* unsupported (001) nanosheet comprising 6 cationic layers of orthorhombic Pca21-ZrO2, polar c axis, +3% in-plane biaxial strain, 1 OH⁻ on the P+ face and 1 H⁺ on the P− face per 28 Å²: r2SCAN+rVV10 (remark: not checked against measurements; sensitive to the arrangement of H) vacuum level at the polarization's positive face minus that at its negative face 0.49 eV
* unsupported (101) nanosheet comprising 8 cationic layers of orthorhombic Pca21-Hf0.5Zr0.5O2, polar axis c, Hf and Zr in alternate planes, in-plane lattice relaxed, with areas as cut, with 1 × (OH⁻ added on the positive face and H⁺ added on the negative face) per 37 Å² cell: r2SCAN+rVV10 (remark: not checked against measurements; sensitive to the arrangement of H) vacuum level at the polarization's positive face minus that at its negative face -0.05 eV
* unsupported (111) nanosheet comprising 5 cationic layers of orthorhombic Pca21-HfO2, polar axis c, in-plane lattice relaxed, with areas as cut, with 1 × (OH⁻ added on the positive face and H⁺ added on the negative face) per 45 Å² cell: r2SCAN+rVV10 (remark: not checked against measurements; sensitive to the arrangement of H) vacuum level at the polarization's positive face minus that at its negative face 0.04 eV, change in ionisation energy from the bare film (from the bulk band edge, mean of both faces) -0.77 eV